First-principles data

Task: estimate the DFT-PBEsol result for MgMnO3 (I4/mcm) (remark: without LO-TO splitting).
Answer: top optical phonon 872 cm⁻¹

Q: What does DFT-r2SCAN give for Sc2AlN3 (R3)?
A: The lowest optical phonon at the zone centre (negative if imaginary) is 171.8 cm⁻¹.

Task: estimate the AM05 result for PbTiO₂S (P4/mmm).
Answer: calculated band gap 0.16 eV

Task: estimate the LAK result for InGaAlP3 (P3m1) (remark: doubtful).
Answer: mean electron mass 0.23 electron masses